Calculated properties

1. amorphous InGaZnO4 of low density (5.53 g/cm³), O atom (neighbours Ga at 1.82 Å (which has 4 O), Zn at 1.99 Å (4 O), In at 2.09 Å (5 O)), defect-free, quenched sample 3, 1 eV broadening, energy scale calibrated to ZnO's measured peak: r²SCAN with a full core hole (remark: not checked against measurements; a learned potential made the glass) X-ray absorption cross-section σ at O K-edge peak 1 of 2 1.12 Mb, maximum cross-section σ_max of O K-edge absorption peak 2 of 2 0.43 Mb